Rb4KI5 (Immm), neutral K-on-Rb antisite (site 2 of 2), 30-atom cell, from the pure elements by r2SCAN+D4 (remark: doubtful: it includes the strain energy of another functional's geometry) => ΔEf 0.1 eV
LaScO3 (P-6m2), neutral O vacancy, 45-atom cell, from the pure elements by HSE06 hybrid DFT (remark: doubtful: it includes the strain energy of another functional's geometry) => ΔEf 5.8 eV
TiMo3Ga2C2 (P3m1), neutral Ga-on-Mo antisite (site 3 of 3), 32-atom cell, from the pure elements by SevenNet-l3i5 (machine-learned potential) => ΔEf 1.8 eV
EuAl2Ge2 (P-3m1), neutral Al-on-Eu antisite, 30-atom cell, from the pure elements by r2SCAN meta-GGA (remark: doubtful: it includes the strain energy of another functional's geometry) => ΔEf 3.7 eV
Ta5NbW6 (Immm), neutral V_{W} (next to 1 Nb and 7 Ta), 24-atom cell, from the pure elements by PET-MAD-S 1.6 (machine-learned potential) => ΔEf 2.5 eV
WMo3 (Pm-3n), neutral W vacancy, 32-atom cell, W-rich by BEEF-vdW (remark: doubtful: it includes the strain energy of another functional's geometry) => ΔEf 3.0 eV
Ca2PtAl3 (R-3m), neutral Ca_{Al}, 24-atom cell, from the pure elements by PET-OMAD-S (machine-learned potential) => ΔEf 1.7 eV
SrLaTi2O6 (I-42m), neutral V_{La}, 40-atom cell, from the pure elements by r2SCAN meta-GGA => ΔEf 3.6 eV
YSc2PtGa3Ge2 (Amm2), neutral V_{Ge}, 36-atom cell, from the pure elements by HSE06 hybrid DFT (remark: doubtful: it includes the strain energy of another functional's geometry) => ΔEf 1.2 eV
IrRh4Al5 (P4/mmm), neutral Al-on-Ir antisite, 40-atom cell, from the pure elements by HSE06 hybrid DFT (remark: doubtful: it includes the strain energy of another functional's geometry) => ΔEf 3.0 eV
Sn4Ge2S3Te3 (Pm), neutral H_{i}, 24-atom cell, from the pure elements by r2SCAN meta-GGA => ΔEf 1.4 eV
BaYSe2F (P4/mmm), neutral V_{Y}, 30-atom cell, from the pure elements by MACE-MPA-0 (machine-learned potential) => ΔEf 4.9 eV
Ga4N2PAs (Pm), neutral P vacancy, 32-atom cell, from the pure elements by HSE06 hybrid DFT (remark: doubtful: it includes the strain energy of another functional's geometry) => ΔEf 1.0 eV
Sr3SeTe2 (P-3m1), neutral V_{Sr} (next to 3 Se and 3 Te), 24-atom cell, from the pure elements by MACE-MPA-0 (machine-learned potential) => ΔEf 4.3 eV
Ge10SiC (Cm), neutral Si_{i}, 36-atom cell, from the pure elements by PET-MAD-S 1.6 (machine-learned potential) => ΔEf 1.4 eV
InB4P5 (Cm), neutral P_{i}, 30-atom cell, from the pure elements by r2SCAN meta-GGA => ΔEf 3.9 eV